Calculated properties

MACE-MPA-0 (machine-learned potential) gives CoCu2Al (P4/mmm) an elastic stiffness constant C11 of 128.4 GPa, an elastic stiffness constant C12 of 153.8 GPa, an elastic stiffness constant C13 of 130.9 GPa, an elastic stiffness constant C33 of 183.7 GPa and an elastic stiffness constant C44 of 99.21 GPa.